First-principles data

formula, theory, remark, log10 of the forward rate constant in s⁻¹ (200 °C), log10 of the forward rate constant in s⁻¹ (300 °C), log10 of the forward rate constant in s⁻¹ (400 °C)
reaction Ti(HN(CH3)2)CpN* → TiCpN* + HN(CH3)2* on N/Ti-terminated TiN(100), harmonic transition-state theory on r²SCAN+rVV10//rev-vdW-DF2, the same calculation in rev-vdW-DF2 missed its lab check on barriers, 1.1, 3.2, 4.6